Simulation summary

Task: estimate the CHGNet 0.3.0 (machine-learned potential) result for Ga3As2Sb (Cm, No. 8).
Answer: minimum optical phonon frequency ω_min at the Γ point (imaginary modes negative) 27.04 1/cm

Q: What does LDA give for NaBaAs (P-6m2, No. 187)?
A: The minimum optical phonon frequency ω_min at the Γ point (imaginary modes negative) is -26.67 1/cm.

Task: estimate the r2SCAN result for In2N (I4_1/amd, No. 141).
Answer: minimum optical phonon frequency ω_min at the Γ point (imaginary modes negative) -137.4 1/cm

Task: estimate the r2SCAN result for CeAg2In Heusler compound.
Answer: minimum optical phonon frequency ω_min at the Γ point (imaginary modes negative) 83.56 1/cm

Q: What does MACE-MPA-0 (machine-learned potential) give for Ga3NAs2 (P3m1, No. 156) (+1.2% biaxial strain parallel to (10-10))?
A: The minimum optical phonon frequency ω_min at the Γ point (imaginary modes negative) is 56.01 1/cm.

Q: What does r2SCAN give for K3RbBr4 (Cmmm, No. 65) (fixed K3RbCl4 cell)?
A: The minimum optical phonon frequency ω_min at the Γ point (imaginary modes negative) is 30.10 1/cm, the orientationally averaged electronic relative permittivity ε_r,∞ is 2.612 and the orientationally averaged refractive index in the long-wavelength limit is 1.616.

Task: estimate the PET-OMat-S (machine-learned potential) result for YPd2Al3 (P6/mmm, No. 191).
Answer: minimum optical phonon frequency ω_min at the Γ point (imaginary modes negative) 95.78 1/cm

Task: estimate the vdW-DF-C09 result for CaAg4P2 (Cmmm, No. 65).
Answer: minimum optical phonon frequency ω_min at the Γ point (imaginary modes negative) 81.40 1/cm

Q: What does PET-MAD-S 1.6 (machine-learned potential) give for NaF3 (R-3m, No. 166)?
A: The minimum optical phonon frequency ω_min at the Γ point (imaginary modes negative) is 54.66 1/cm.

Q: What does LDA give for TiSTe (P-3m1, No. 164) (-4.5% (0001) biaxial strain, out-of-plane dimension fixed)?
A: The minimum optical phonon frequency ω_min at the Γ point (imaginary modes negative) is 55.84 1/cm.

Task: estimate the LDA result for VRu2Si (Fm-3m, No. 225) (at a pressure of 7.5 GPa) (remark: not the ground state).
Answer: minimum optical phonon frequency ω_min at the Γ point (imaginary modes negative) 239.5 1/cm

Q: What does PET-OMat-S (machine-learned potential) give for Cu2GeSSe2 (Cmc2_1, No. 36)?
A: The minimum optical phonon frequency ω_min at the Γ point (imaginary modes negative) is 48.32 1/cm.

Q: What does PET-MAD-S 1.6 (machine-learned potential) give for AlB2-type TaB2 (P6/mmm, No. 191) (-1% strain applied along the [11-20] axis)?
A: The minimum optical phonon frequency ω_min at the Γ point (imaginary modes negative) is 413.6 1/cm.

Q: What does PBEsol give for Fe3PbSn2 (P6/mmm, No. 191) (remark: not the ground state)?
A: The minimum optical phonon frequency ω_min at the Γ point (imaginary modes negative) is 72.54 1/cm.

Q: What does PBEsol give for BaYAgSe3 (Cmcm, No. 63)?
A: The minimum optical phonon frequency ω_min at the Γ point (imaginary modes negative) is 44.99 1/cm.

Task: estimate the LDA result for Ga3AlAs3Sb (R3m, No. 160).
Answer: minimum optical phonon frequency ω_min at the Γ point (imaginary modes negative) 42.10 1/cm

Task: estimate the MACE-MPA-0 (machine-learned potential) result for MgNi2Al (P4/mmm, No. 123) (uniaxially strained by +2.25% along [110], zero transverse strain).
Answer: minimum optical phonon frequency ω_min at the Γ point (imaginary modes negative) 132.1 1/cm

Q: What does r2SCAN give for NbCo4Al (F-43m, No. 216) (+1.5% strain applied along the [001] axis)?
A: The minimum optical phonon frequency ω_min at the Γ point (imaginary modes negative) is 25.03 1/cm.

Task: estimate the PBEsol result for NiTi (P21/m) (-1% uniaxial strain along [100]).
Answer: minimum optical phonon frequency ω_min at the Γ point (imaginary modes negative) 155.5 1/cm

Q: What does r2SCAN give for Cu2HgSiSeTe3 (Cm, No. 8)?
A: The minimum optical phonon frequency ω_min at the Γ point (imaginary modes negative) is 31.45 1/cm.

Task: estimate the vdW-DF3-opt2 result for Cs2CdGeCl6 (Fm-3m, No. 225).
Answer: minimum optical phonon frequency ω_min at the Γ point (imaginary modes negative) 30.95 1/cm

Q: What does vdW-DF-cx give for Sr3Ca2Bi2O2 (P-4m2, No. 115)?
A: The minimum optical phonon frequency ω_min at the Γ point (imaginary modes negative) is 40.69 1/cm.

Q: What does r2SCAN give for MgScTa (I4mm, No. 107) (fixed MgScZr cell)?
A: The minimum optical phonon frequency ω_min at the Γ point (imaginary modes negative) is 160.9 1/cm.

Task: estimate the r2SCAN result for Nb2TiSiC4 (P3m1) (+3% shear strain between [1-100] and [0001]).
Answer: minimum optical phonon frequency ω_min at the Γ point (imaginary modes negative) 85.86 1/cm